r²SCAN run on amorphous InGaZnO4 with a low mass density of 5.53 g cm⁻³, O atom (neighbours Zn at 2.00 Å (which has 4 O), Zn at 2.15 Å (3 O), In at 2.15 Å (5 O), In at 2.25 Å (5 O); 2.05 Å from the defect) at an O vacancy holding one H (charge -1; as H on metal; the missing O was bonded to 2 In and 1 Zn; nearest metals In at 2.0 Å, In at 2.1 Å, Zn at 2.7 Å, Zn at 3.5 Å and In at 3.6 Å) (remark: such values missed their lab check; a learned potential made the glass; it may ionize in a larger cell; metals trap two of the electrons, and in HSE06 such forms are almost never as stable as charge +1) finished: quadrupole coupling C_Q of ¹⁷O = -2.93 MHz, field-gradient asymmetry η = 0.28